Computed values

HgZnS2 (Pna21)
functional: DFT (r2SCAN)
Zn-site V_zz: 0.45 ×10²¹ V/m²
EFG asymmetry parameter η at the Zn site: 0.29
magnitude of e²qQ/h at the Zn site: 1.33 MHz
highest Zn NQR frequency: 0.393 MHz

Th2SbN2 (I4/mmm)
functional: DFT (r2SCAN)
R(450 nm): 29 %
R(550 nm): 20 %
R(633 nm): 15 %
R(650 nm): 15 %

orthorhombic Ni3Cu2Ge (Cmmm, No. 65)
functional: DFT (r2SCAN)
cell volume per atom: 11.2 Å3/atom

tetragonal Be4Te3Se (P-4m2, No. 115)
functional: r2SCAN shifted to the HSE06 gap
computed optical absorption onset relative to E_g: 1.10 eV
lowest photon energy with direct absorption coefficient α_dir ≥ 10 μm⁻¹: 4.63 eV
direct-transition absorption coefficient α(589 nm): 0.00 per μm
ideal PCE at 0.5 μm absorber thickness (direct transitions only): 1.9 %